Task: estimate the PBEsol on HSE06 geometries result for the sulfur-nitrogen pair (S<sub>Si</sub>–N<sub>i</sub>) in Si (charge 0, spin 1/2, about Cs symmetry, nucleus: Si with 1 S at 2.34 Å and 3 Si at 2.34 to 2.36 Å, with the most spin, mean of 2 alike) (remark: the cell is far too small for this state).
Answer: site spin magnetisation (Voronoi-cell integration) 0.067 electrons

Task: estimate the HSE06 hybrid DFT result for Mg on Hf's site next to W on Hf's site in HfZrO4 [Pc] (polar orthorhombic phase, Hf and Zr in alternate (001) planes, charge -2, spin 1, about C1 symmetry, nucleus: Zr with 7 O at 2.03 to 2.26 Å, 3.4 Å from the atom with the most spin) (remark: not checked against measurements).
Answer: quadrupole interaction constant eQV_zz/h for zirconium-91 -19.6 MHz and EFG asymmetry parameter η 0.82

Q: What does HSE06 hybrid DFT give for a substitutional tellurium impurity at the oxygen site (Te<sub>O</sub>) in monoclinic HfO<sub>2</sub> (charge +1, spin 1/2, on the O site with 3 Hf at a mean 2.08 Å, about C1 symmetry, nucleus: O with 4 Hf at 2.17 to 2.26 Å, 2.85 Å from the atom with the most spin) (remark: this charge is never the stable one)?
A: The ¹⁷O isotropic hyperfine coupling constant is -31.9 MHz, the uniaxial hyperfine constant b of the oxygen-17 nucleus (A∥ = a + 2b) is -7.96 MHz, the ¹⁷O quadrupole coupling constant is -0.64 MHz, the EFG asymmetry parameter η is 0.85, the site spin magnetisation (Voronoi-cell integration) is 0.061 electrons and the l = 0 projected spin population in the atom's PAW sphere is 0.004 electrons.

Task: estimate the r2SCAN meta-GGA result for the zirconium-zirconium pair (Zr<sub>Si</sub>–Zr<sub>Si</sub>) in α-quartz SiO<sub>2</sub> (net magnetization 1 μB (q = +1), 0 μB (q = 0)) (remark: it has rearranged away from the named sites; the pair isn't bound at some charges).
Answer: generalised configuration coordinate offset ΔQ between the +1 and 0 charge states 7.99 amu^½ Å and maximum ionic displacement between the +1 and 0 charge states 0.58 Å

Task: estimate the PBEsol on HSE06 geometries result for the aluminum-fluorine pair (Al<sub>Ga</sub>–F<sub>N</sub>) in GaN (charge +1, spin 1/2, about Cs symmetry, nucleus: N with 4 Ga at 1.94 to 1.95 Å, 1.94 Å from the atom with the most spin, mean of 2 alike) (remark: this charge is never the stable one; the sign means little, as η is near 1).
Answer: ¹⁴N NQCC 0.26 MHz

Q: What does ωB97M-V//ωB97X-D3(BJ) give for the reactant complex (RC) for the ligand-exchange reaction Ti(C<sub>2</sub>H<sub>5</sub>)F<sub>3</sub> + Zn(C<sub>2</sub>H<sub>5</sub>)<sub>2</sub> → Ti(C<sub>2</sub>H<sub>5</sub>)<sub>2</sub>F<sub>2</sub> + Zn(C<sub>2</sub>H<sub>5</sub>)F in the gas phase (singlet state) (remark: not checked against measurements)?
A: The H<sub>rel</sub> (298 K, separated reactants as zero) is -18.0 kJ mol⁻¹.

Task: estimate the r2SCAN meta-GGA result for a freestanding nanowire (growth direction [110], diameter 1.36 nm) of Al<sub>3</sub>Zr [I4/mmm] (D0₂₃ structure, 48 atoms per repeat unit, composition Al<sub>36</sub>Zr<sub>12</sub>, 300 K, current along the wire axis, projected onto atomic spheres) (remark: magnetic here, unlike the bulk, perhaps spuriously; functionals differ widely on its moments; its moments gain little, and may vanish with more k-points).
Answer: ballistic conductance fraction at undercoordinated sites 67.0 %

Q: What does HSE06 hybrid DFT give for threefold-coordinated Si atom bonded to two Si and one O, close to the SiO<sub>2</sub>/Si(001) interface (1.2 Å into the Si from interface 1, total charge 0, reaction: Si-H + NH3 → Si-NH2 + H2) (remark: one path at one site in one model; not checked against measurements)?
A: The ΔE‡ (forward) is 0.85 eV, the reverse barrier is 0.90 eV and the energy of the final state relative to the initial state is -0.06 eV.

Q: What does rev-vdW-DF2 give for a 3-atom Pt cluster on β-Si3N4(10-10) with 4.5 NH2 and 4.5 NH per nm² (lowest form found, unreacted with the surface) (remark: the same calculation in r2SCAN+rVV10 missed its lab check; an atom lies within the surface; may include a change of the surface itself)?
A: The energy gain per atom on clustering of isolated adatoms (positive if clustering is favorable) is 1.18 eV and the E_(N−1) + E<sub>1</sub> − E<sub>N</sub> (adsorbed clusters and isolated adatom) is 2.44 eV.

Q: What does r2SCAN+rVV10 give for a polar Pca2_1 Hf<sub>0.5</sub>Zr<sub>0.5</sub>O<sub>2</sub>(001) slab between the Ti faces of two TiN(111) electrodes shorted together (8 cation planes thick, ordered alloy, rock-salt TiN strained to fit the film, abrupt single-domain model, polarization counted from cubic fluorite, with Sc in place of all the outermost cations and 1/2 O removed for each outermost cation at its top interface, polarized toward the top interface, planes counted from the interface that the polarization points away from) (remark: not checked against measurements; the film became distorted at an interface)?
A: The avg. cation Bader charge, cation plane no. 7 is 2.65 e and the avg. cation Bader charge, cation plane no. 8 is 1.76 e.

Q: What does DFT-LDA give for a bilayer of GaSe-type Ga2SSe (Se-Ga-Ga-S from the bottom) on ZrS2 in AbC BccB stacking (bottom-up stacking notation, uppercase anions, strained into a commensurate 1×1 cell) (remark: not checked against measurements)?
A: The energy relative to AbC AbbA stacking is 22.93 meV per unit cell, the vertical separation between the closest atomic planes of neighboring layers is 3.026 Å, the electrostatic potential offset between vacuum plateaus (top minus bottom) is -114.0 mV, the interlayer shear mode (SM) frequency for rigid layers is 12.5 1/cm and the interlayer breathing mode of rigid layers is 34.1 1/cm.

Q: What does LAK on r2SCAN geometries give for a Ga atom (bonded to 4 O; 3.12 Å from the defect) at an O vacancy (charge +2; the missing O was bonded to 2 Ga and 2 Zn; nearest metals Ga at 1.7 Å, Zn at 2.1 Å, Ga at 2.5 Å, Zn at 2.7 Å and Ga at 3.1 Å) in low-density non-crystalline InGaZnO<sub>4</sub> (mass density 4.75 g/cm³) (remark: such values missed their lab check; a learned potential made the glass; includes a lasting rearrangement of the glass; the sign means little, as η is near 1)?
A: The ⁷¹Ga C_Q is -8.7 MHz.

Task: estimate the HSE06 on r2SCAN geometries result for an O atom (bonded to 1 In and 2 Ga; 3.63 Å from the defect) at an O vacancy (charge 0; the missing O was bonded to 1 In and 2 Ga; nearest metals Ga at 1.4 Å, In at 1.9 Å, Ga at 2.2 Å, In at 3.6 Å and Ga at 3.7 Å) in amorphous In-Ga oxide (In:Ga = 1:1) (remark: such values missed their lab check; a learned potential made the glass).
Answer: electric quadrupole coupling constant C_Q of the O-17 nucleus 4.68 MHz

Task: estimate the LDA on r2SCAN+rVV10 geometries result for a shorted metal-ferroelectric-metal structure of Pca2_1 HfO<sub>2</sub>(001) with W(110) as top and bottom electrodes (8 cation planes thick, bcc W strained to fit the film, abrupt single-domain model, polarization counted from cubic fluorite, with 1/2 O removed for each outermost cation at its top interface, polarized toward the top interface) (remark: not checked against measurements).
Answer: top-contact Schottky barrier for electrons minus that of the stoichiometric contact -0.78 eV

Task: estimate the HSE06 hybrid DFT result for the titanium-zinc pair (Ti<sub>Al</sub>–Zn<sub>Al</sub>) in AlN (charge -1, spin 1/2, about Cs symmetry, nucleus: Ti with 4 N at 1.90 to 2.10 Å, part of the defect and with the most spin).
Answer: site spin magnetisation (Voronoi-cell integration) 0.878 electrons, l = 0 projected spin population in the atom's PAW sphere 0.007 electrons, PAW-sphere p spin population of the atom 0.006 electrons and integrated d spin density inside the atomic PAW sphere 0.828 electrons

Task: estimate the rev-vdW-DF2 result for NH<sub>2</sub>NH adsorbed on the Ir(211) surface with 1.6 preadsorbed Cp ligands per nm² (in-plane cell area 1.82 nm²).
Answer: net atoms-in-molecules (AIM) charge of the adsorbate -0.16 e, change in work function due to adsorption -0.29 eV and highest unscaled harmonic adsorbate frequency ω<sub>max</sub> 3368 1/cm

Q: What does transition-state theory on PBEsol with r2SCAN+rVV10's prefactor give for a lone In adatom on pristine Ge(100) (asymmetric dimers, p(2×2) periodicity) (remark: the same calculation in r2SCAN+rVV10 missed its lab check on barriers; the search for paths was incomplete; the prefactor is assumed, and may be tenfold off; only a scale, as the barrier is under 3 kT)?
A: The jump rate per path along the easiest diffusion direction at 400 °C is 1.4e+11 s⁻¹.

Q: What does PBE0-D3(BJ)//ωB97X-D3(BJ) give for the gas-phase protolysis Ir(MeCp)(cod) + N2H4 → Ir(NH2NH)(cod) + MeCpH (MeCpH: 1-methylcyclopentadiene, cod: 1,5-cyclooctadiene) (remark: the same calculation in ωB97M-V missed its lab check on transition metals' reaction enthalpies)?
A: The ΔH<sub>r</sub>(T = 298 K) is 144.8 kJ mol⁻¹.

Task: estimate the r2SCAN meta-GGA result for an O atom (bonded to 2 In and 2 Zn; 3.40 Å from the defect) at an O vacancy (charge 0; the missing O was bonded to 4 Zn; nearest metals Zn at 1.6 Å, Zn at 1.7 Å, Zn at 1.8 Å, Zn at 2.0 Å and Zn at 3.4 Å) in amorphous oxide of In and Zn in the atomic ratio 1:5 (remark: such values missed their lab check; a learned potential made the glass).
Answer: electric quadrupole coupling constant C_Q of the O-17 nucleus 1.91 MHz and EFG asymmetry parameter η 0.57

Task: estimate the RPBE on rescaled rev-vdW-DF2 geometries result for substitutional Pd on the Ti site 1.3 Å below the Si-terminated C49-TiSi<sub>2</sub>(021) surface (a < c < b setting, Pd displaced off-site) (remark: the same calculation in rev-vdW-DF2 missed its lab check on pure metals; the real surface would probably be partly covered by its own adatoms).
Answer: substitutional formation energy E<sub>form</sub> (Pd supplied by solid palladium, Ti removed to solid titanium) 1.24 eV and E<sub>segr</sub> from a like site at 4.5 Å depth to this site (negative if exothermic) -1.07 eV

Q: What does transition-state theory on HSE06//r2SCAN+rVV10 give for a single Ir adatom supported on a MoTe<sub>2</sub> monolayer sheet (remark: the same calculation in r2SCAN+rVV10 missed its lab check on barriers; the prefactor is assumed, and may be tenfold off)?
A: The jump rate per path along the easiest diffusion direction at 25 °C is 3.2e-07 s⁻¹, the jump rate per path along the easiest diffusion direction at 100 °C is 0.0030 s⁻¹, the jump rate per path along the easiest diffusion direction at 250 °C is 110 s⁻¹ and the jump rate per path along the easiest diffusion direction at 400 °C is 40000 s⁻¹.

Task: estimate the PBEsol on rescaled r2SCAN geometries (VASP) result for P on Ag's site at the coherent twin boundary on (111) in Ag [Fm-3m] (relative to its site in the bulk) (remark: not checked against measurements).
Answer: site energy at 0.0 Å from the fault center (hexagonal stacking) -0.040 eV and relative energy of the site with local cubic stacking at a distance of 2.4 Å from the middle of the fault -0.029 eV

Task: estimate the binary-encounter-Bethe (BEB) theory on G0W0 levels//ωB97X-D3(BJ) result for gaseous ZrI2 (name: zirconium diiodide) (remark: not checked against measurements).
Answer: total electron-impact ionization cross section at the peak 17.1 Å² and electron impact energy at maximum σ<sub>ion</sub> 52 eV

Task: estimate the ωB97M-V/C-PCM//B3LYP-D4 result for neutral Si–O bond hydrolysis in Si(OH)<sub>2</sub>F–OSiH<sub>3</sub> (SiO<sub>2</sub> cluster model) in water (2 additional explicit water molecules, pure water, associative mechanism) (remark: this method missed its lab check; in ωB97M-V/SMD it lies below a neighboring minimum, so is no barrier from that side).
Answer: ΔG of TS2 vs. separated reactants (H transfer, 25 °C) 63.2 kJ mol⁻¹ and ΔG(TS3, H transfer) vs. separated reactants at 25 °C 61.1 kJ mol⁻¹

Q: What does ωB97M-V/SMD//B3LYP-D4 give for the second transition state in the aqueous cleavage of the Si-O bond of SiF3-OZr(OH)3 (a cluster model of a silicate of Zr) by H3PO4 (3 further explicit waters, etchant at 1 mol/L, associative path; at this point: 2 H transfers)?
A: The Wiberg bond index (WBI) for the Si-O bond to the departing group is 0.67, the q<sub>IAO</sub>(central Si) is 2.00 e and the leaving-oxygen IAO charge is -0.92 e.

Task: estimate the r2SCAN+rVV10//rev-vdW-DF2 result for the reaction RhCp(CO)2* → Rh(CO)2* + (Cp)* on Rh(211) precovered with 7.3 CO per nm² (in-plane cell area 1.78 nm²) (remark: the same calculation in rev-vdW-DF2 missed its lab check on clean surfaces' barriers; the barrier may be too high, as the path starts above the reactants' lowest state; the slab's lower magnetic state isn't used; the clean surface's value is doubtful).
Answer: E<sub>TS</sub>(covered) − E<sub>TS</sub>(clean), both relative to the gas phase 1.66 eV

Q: What does r2SCAN meta-GGA give for the magnesium-nitrogen pair (Mg<sub>Al</sub>–N<sub>O</sub>) in alpha-Al<sub>2</sub>O<sub>3</sub> [R-3c] (charge +3, C1 symmetry, local vibrational mode: the highest of 2) (remark: its lab check passed, but had no case like this)?
A: The harmonic vibrational wavenumber is 1122 1/cm and the ν̃_harm (¹⁴N → ¹⁵N at the defect's N) is 1098 1/cm.

Q: What does transition-state theory on RPBE with PBEsol's prefactor give for a single lead atom on the (111) face of palladium (remark: the same calculation in r2SCAN+rVV10 missed its lab check on barriers; the slab's magnetism may be an artefact)?
A: The jump rate per path along the easiest diffusion direction at 25 °C is 2.6e+10 s⁻¹ and the jump rate per path along the easiest diffusion direction at 100 °C is 5.6e+10 s⁻¹.

Task: estimate the rev-vdW-DF2 result for atomic N adsorbed on Al/Cu-terminated θ-CuAl2(101) (remark: the surface itself rearranges).
Answer: shortest adsorbate-to-substrate N–Al bond distance 1.90 Å

Q: What does ωB97M-V//ωB97X-D3(BJ) give for the gas-phase dissociative electron attachment e⁻ + SeCl(NEt2) → SeCl + NEt2⁻ (remark: not checked against measurements)?
A: The thermochemical reaction threshold ΔE(0 K) is 1.61 eV.

Task: estimate the DD-RSH-CAM result for cobalt at an interstitial site (Co<sub>i</sub>) in HfSiO<sub>4</sub> [I4<sub>1</sub>/amd].
Answer: d<sub>NN</sub>(Co–O) at q = +4 1.90 Å, d<sub>NN</sub>(Co–O) at q = +3 1.90 Å, d<sub>NN</sub>(Co–O) at q = +2 1.93 Å, d<sub>NN</sub>(Co–O) at q = +1 1.97 Å, d<sub>NN</sub>(Co–O) at q = 0 1.96 Å and d<sub>NN</sub>(Co–O) at q = -2 2.04 Å

Task: estimate the binary-encounter-Bethe (BEB) theory on G0W0 levels//ωB97X-D3(BJ) result for gaseous GeMe2(SiH3) (name: dimethyl(silyl)germanium) (remark: not checked against measurements).
Answer: electron-impact total ionization cross section (TICS) at 8 eV 0.0909 Å², electron-impact total ionization cross section (TICS) at 10 eV 0.499 Å², electron-impact total ionization cross section (TICS) at 12 eV 1.32 Å², electron-impact total ionization cross section (TICS) at 15 eV 3.29 Å², electron-impact total ionization cross section (TICS) at 20 eV 7.21 Å² and electron-impact total ionization cross section (TICS) at 30 eV 12.2 Å²